initially clean buckled-dimer Si(100)-p(2×2) with 10.2 Cl atoms added per nm², one impact of a neutral 15 eV Ar atom, normal incidence, aimed 0.1 Å from the highest atom (Cl), path passing 0.10 Å from Cl 1.0 Å above the top and 1.68 Å from Si at the top, slab at 0 K, depth below the host's highest atom (negative above) by r²SCAN molecular dynamics (remark: one trajectory, not a mean) => slab KE at t = 107.2 fs 4.35 eV, slab KE at t = 149.2 fs 5.29 eV, slab KE at t = 233.2 fs 5.18 eV, slab KE at t = 359.2 fs 3.85 eV, slab KE at t = 485.2 fs 4.17 eV, slab KE at t = 569.2 fs 3.29 eV
zeta-Nb2O5, substitutional vanadium impurity at the Nb site by HSE06 => shortest V–O bond length, q = -2 1.90 Å, distance of the V atom from the lattice site, charge -2 0.17 Å